orthorhombic CaS2 (calcium disulfide) (No. 71) was studied in MACE-MPA-0 (machine-learned potential), where its shear modulus (Hill average) equals 16.52 GPa, its Young's modulus (Hill average) equals 44.25 GPa, its Poisson's ratio (Hill average) equals 0.339, its longitudinal speed of sound in a polycrystal equals 5.284 km/s, its transverse speed of sound in a polycrystal equals 2.607 km/s and its elastic Debye temperature equals 303.3 K.
Within r2SCAN-L, YScNi2Al4 (Amm2) is found to have a calculated band gap of 0.00 eV.
Sr2AuCuAs2 (P-6m2) was studied in BLYP, where its volume equals 25.6 Å³ per atom.
monoclinic SnSi2Ge2 (No. 8) was studied in HSE12s, where its calculated smallest direct gap equals 0.984 eV.
orthorhombic WO3 (tungsten trioxide) (No. 57) (under uniaxial strain of +0.75% in the [100] direction) was studied in DFT-HSE06, where its lattice constant a equals 3.930 Å, its lattice constant b equals 7.635 Å, its lattice constant c equals 7.420 Å, its density equals 6.916 g/cm³, its mean distance to the nearest neighbour equals 1.785 Å and its shortest distance from O to its first shell of neighbours equals 1.741 Å. Measurements on unstrained WO3 (P21/c) find a density of 7.16 g/cm³ (specific gravity).
Within DFT-r2SCAN, orthorhombic GaAl3P2As2 (No. 38) (at 2 GPa) is found to have a calculated band gap of 1.53 eV.
Within DFT-r2SCAN, GaS (Pnnm) is found to have a density of 3.700 g/cm³, a mean distance to the nearest neighbour of 2.318 Å, a lattice constant a of 5.475 Å, a lattice constant b of 9.135 Å, a lattice constant c of 3.653 Å and a mean distance from the Ga site to its 4 nearest neighbours of 2.357 Å. When GaS (hexagonal (lamellar), P63/mmc) is measured, the density is 3.86 g/cm³.
Within DFT-PBEsol, monoclinic Ca2Ti2SnSiO10 (No. 5) ((010)-plane biaxial strain: +0.75%) is found to have a lowest optical phonon at the zone centre (negative if imaginary) of -145.6 cm⁻¹.
Within DFT-PBEsol, AgCaYF6 (P3) is found to have a formation energy of -3.36 eV per atom.
Within DFT-r2SCAN, orthorhombic In3AlP4 (No. 25) (constrained to the In3AlAs4 lattice) is found to have a mean distance to the nearest neighbour of 2.545 Å and a mean distance from the P site to its 4 nearest neighbours of 2.598 Å.
Within DFT-PBEsol, Mg2ZrCu (I4/mmm) is found to have a bulk modulus of 72 GPa.
hexagonal BaPt3Ge2 (No. 191) was studied in HSEsol (remark: doubtful), where its density of states within about 0.2 eV of the Fermi level equals 0.543 states/eV per atom.
tetragonal Bi2O2Se (bismuth oxyselenide) (No. 139) (strained +1.2% in shear between [100] and [001]) was studied in DFT (LDA), where its calculated smallest direct gap equals 1.302 eV.
SrSnP (P4/nmm) was studied in WC, where its density of states within about 0.2 eV of the Fermi level equals 0.266 states/eV per atom.
orthorhombic K4Ga3BC4 (No. 44) was studied in DFT-r2SCAN, where its volume equals 16.4 Å³ per atom.
rock-salt BaO (Fm-3m) (-0.5% biaxial strain in the (001) plane) was studied in DFT-r2SCAN (remark: doubtful: two programs disagree under PBEsol), where its lowest optical phonon at the zone centre (negative if imaginary) equals 90.54 cm⁻¹.
cubic Zn4S3O (No. 215) was studied in LDA (VWN) (remark: doubtful: it includes the strain energy of another functional's geometry), where its energy of mixing from ZnS and ZnO in the F-43m structure equals 74.68 meV/atom.
tetragonal NbNiCu2 (No. 99) was studied in HISS, where its density of states within about 0.2 eV of the Fermi level equals 0.421 states/eV per atom and its mean Fermi velocity equals 4.938 10⁵ m/s.
Within MACE-MPA-0 (machine-learned potential), monoclinic Ag2Ga2S3Te (No. 5) is found to have a formation energy of -0.44 eV per atom.
cubic Ba2ZrNbO6 (No. 225) was studied in DFT-r2SCAN, where its lattice constant a equals 8.303 Å, its density equals 6.438 g/cm³, its mean distance to the nearest neighbour equals 2.224 Å, its shortest distance from Zr to its first shell of neighbours equals 2.116 Å and its longest distance from Zr to its first shell of neighbours equals 2.116 Å.
Within r2SCAN+rVV10, AlGaO2Cl2 (Pmm2) (remark: doubtful: it includes the strain energy of another functional's geometry) is found to have a formation energy of -2.25 eV per atom.
Within DFT-PBEsol, Ga2AlAs3 (P3m1) (at 2 GPa) (remark: without LO-TO splitting) is found to have a highest zone-center phonon frequency of 375 cm⁻¹.
orthorhombic WPt (No. 51) was studied in PET-OMat-S (machine-learned potential) (remark: without LO-TO splitting), where its highest zone-center phonon frequency equals 183 cm⁻¹.
tetragonal CsRbS (No. 131) was studied in AM05, where its volume equals 41.9 Å³ per atom.